We ran DFT-r2SCAN on the (110) Ru3Pt5 surface (P4/mmm, tetragonal) (film 3.8 angstroms in thickness) (remark: doubtful) and found that its density of states within about 0.2 eV of the Fermi level is 1.265 states/eV per atom.